Computed values

DFT (r2SCAN) run on Sc2Zn16Si in R3m finished: field gradient Vzz (Si) = -5.10 ×10²¹ V/m², field gradient's asymmetry (Si) = 0.00
r2SCAN+U run on cubic K4TlNp3O12 in Im-3m finished: field gradient Vzz (K) = 0.65 ×10²¹ V/m², field gradient's asymmetry (K) = 0.00, quadrupole coupling size (K) = 0.941 MHz, highest NQR line (K) = 0.470 MHz, field gradient Vzz (Tl) = 0.00 ×10²¹ V/m²
DFT (r2SCAN) run on FeAu8 in I4/mmm finished: field gradient Vzz (Fe) = -2.21 ×10²¹ V/m², field gradient's asymmetry (Fe) = 0.33
DFT (r2SCAN) run on tetragonal Co8Ga in I4/mmm finished: field gradient Vzz (Ga) = -0.28 ×10²¹ V/m², field gradient's asymmetry (Ga) = 0.00, quadrupole coupling size (Ga) = 1.17 MHz, highest NQR line (Ga) = 0.585 MHz
r2SCAN+rVV10 run on CaYInCl6 in P-31c finished: field gradient Vzz (In) = 0.33 ×10²¹ V/m², field gradient's asymmetry (In) = 0.00, quadrupole coupling size (In) = 6.20 MHz, highest NQR line (In) = 1.03 MHz, field gradient Vzz (Cl) = -3.57 ×10²¹ V/m², field gradient's asymmetry (Cl) = 0.66
DFT (r2SCAN) run on rhombohedral Sc2Mg3 in R-3m finished: field gradient Vzz (Sc) = 1.82 ×10²¹ V/m², field gradient's asymmetry (Sc) = 0.00, quadrupole coupling size (Sc) = 9.70 MHz, highest NQR line (Sc) = 2.08 MHz
DFT (r2SCAN) run on tetragonal TiNb4Rh5 in P4/mmm finished: field gradient Vzz (Ti) = 0.69 ×10²¹ V/m², field gradient's asymmetry (Ti) = 0.00, quadrupole coupling size (Ti) = 4.12 MHz, highest NQR line (Ti) = 0.882 MHz
r2SCAN+rVV10 run on trigonal SnTe2 in P-3m1 finished: field gradient Vzz (Sn) = 0.90 ×10²¹ V/m², field gradient's asymmetry (Sn) = 0.00, field gradient Vzz (Te) = -3.00 ×10²¹ V/m², field gradient's asymmetry (Te) = 0.00